DFT results

Formula  Symmetry  Case  Functional  Remark  Result
Co21Ni2Pt  Immm  -  r2SCAN  -  density of states within about 0.4 eV of the Fermi energy 0.868 states/eV per atom; spin polarization ratio near the Fermi energy -69.88 %; largest local spin magnetic moment μ_spin 1.986 Bohr magnetons; ΔE_mix vs. Fm-3m Co7Pt and Fm-3m Co7Ni 1.195 meV per atom
HfTiSe3Te  P21/m  V substituting for Ti, 1 in 4  r2SCAN+rVV10  doubtful: the average over energy may be far from the value at the Fermi level itself, and can even change the other way  density of states within about 0.4 eV of the Fermi energy 0.264 states/eV per atom
LuIrSn  P-62m  (10-10) surface plane, 12.9 Å slab  PBEsol  doubtful  density of states within about 0.2 eV of the Fermi energy 0.613 states/eV per atom
Pd6Zn2B  -  (111) film, about 9 Å thick (on the ordered crystal's own axes), with Rh for the outermost Pd  HSE06  -  density of states within about 0.2 eV of the Fermi energy 0.508 states/eV per atom
Nb3Co  Pm-3n  -  r2SCAN  -  lattice parameter a 5.056 Å
TiCu2Sb  P4/mmm  neutral Ti-on-Sb antisite, 32-atom cell, from the pure elements  SG4  doubtful: it includes the strain energy of another functional's geometry  E_f 1.44 eV
LaAu3In4  P4/mmm  -  HSE12  -  density of states within about 0.4 eV of the Fermi energy 0.342 states/eV per atom
Sr4Cu2Al3  C2/m  (010) surface plane, 4.0 Å slab  r2SCAN  -  density of states within about 0.2 eV of the Fermi energy 0.778 states/eV per atom
VPt4SSe9  P3m1  neutral platinum antisite on the selenium site (site 9 of 9), 45-atom supercell, elemental reference states  PET-OMat-S (machine-learned potential)  doubtful: it includes the strain energy of another functional's geometry  E_f 1.29 eV
KCrS2  P-3m1  (11-20) surface, 3.6 Å film  mBEEF  -  WF 3.61 eV
Ag3GeS4  I-42m  neutral vacant germanium site, supercell size: 32 atoms  PBEsol  -  density of states within about 0.4 eV of the Fermi energy 0.597 states/eV per atom
YVGe  P4/nmm  zirconium incorporated on the yttrium sublattice, on 1 of 8 sublattice sites  PBEsol  -  density of states within about 0.4 eV of the Fermi energy 0.816 states/eV per atom; spin polarization ratio near the Fermi energy -3.11 %; net spin magnetic moment per cell 3.83 Bohr magnetons; largest local spin magnetic moment μ_spin 0.212 Bohr magnetons
Li2Ba2SbBi  P-6m2  -  r2SCAN  -  computed widest DOS gap near the Fermi level EF 1.031 eV; computed HOMO-LUMO gap 1.031 eV
Nb3Si2  P4/mbm  hafnium incorporated on the niobium sublattice (6-fold site), on 1 of 18 sublattice sites  HSE12s  -  density of states within about 0.4 eV of the Fermi energy 0.432 states/eV per atom
Ta2O5  Cmmm  chromium incorporated on the tantalum sublattice, on 1 of 8 sublattice sites  HSE06  -  substitution energy E_sub 5.75 eV
Zn2Si3O8  C2/m  neutral Zn vacancy, 26-atom cell  r2SCAN  doubtful  computed widest DOS gap near the Fermi level EF 3.812 eV
NbV6Mo2  -  (001) film, about 9 Å thick (on the ordered crystal's own axes)  SG4  -  WF 3.65 eV
Rh6PtGa  C2/m  neutral Pt vacancy, 32-atom cell, from the pure elements  PBEsol  -  E_f 1.91 eV
ScAlO3 perovskite  Pnma  (100) surface, 10.4 Å film  SevenNet-0 (machine-learned potential)  -  surface energy σ 1.40 J/m2
Zr4S2Se5Te  P3m1  -  HSE06+D3(BJ)  -  density of states within about 0.4 eV of the Fermi energy 0.122 states/eV per atom
Mg2ZnSnSe4  I-42m  -  PBEsol  -  εs 12.2
K4CdBr6  R-3c  neutral Br vacancy, 44-atom cell  r2SCAN+D3(BJ)-ATM  -  net spin magnetic moment per cell 1 Bohr magnetons; largest local spin magnetic moment μ_spin 0.322 Bohr magnetons
SrPdNiGa5  Imm2  (010) surface, 14.2 Å film  HSE06  doubtful: it includes the strain energy of another functional's geometry  surface energy σ 1.11 J/m2
Pd3InSn2  Cmcm  (110) surface, 12.2 Å film  PBEsol  -  density of states within about 0.2 eV of the Fermi energy 0.486 states/eV per atom